At the DFT (PBEsol) level, a (101)-oriented tetragonal IrCo4Al5 surface [P4/mmm, tetragonal] (11.2 Å film) shows a magnetization M of 0.17 μB/atom.
According to DFT (PBEsol), a (110) thin film of Rh5CoAl4 (about 8 Å thick, with Ni for the outermost Al) has a magnetization M of 0.45 μB/atom.
At the HSE06 hybrid DFT level, the (100) surface of Co2AgCu [I4/mmm] (8.9 Å film) (remark: doubtful: the cells may be in different spin or electronic states, so their differences needn't come from the stated change) shows a magnetization M of 0.97 μB/atom.
According to DFT (PBEsol), a (110)-oriented tetragonal FePt4 surface [I4/m, tetragonal] (8.7 Å film) has a magnetization M of 0.79 μB/atom.